A Ga atom (bonded to 5 O; 1.60 Å from the defect) at an O vacancy holding one H (charge +1; as H on metal; the missing O was bonded to 3 Ga; nearest metals Ga at 1.6 Å, Ga at 2.1 Å, Ga at 2.7 Å, Ga at 2.8 Å and In at 3.3 Å) in amorphous InGaZnO4 (cooled at 3 K/ps) was studied in LAK on r2SCAN geometries (remark: such values missed their lab check; a learned potential made the glass; includes a lasting rearrangement of the glass), where its NQCC C_Q for Ga-71 equals -9.1 MHz.